formula; symmetry; functional; mean atomic volume [Å^3/atom]
AlCu4Li; C2/m; PET-OMat-S (machine-learned potential); 12.3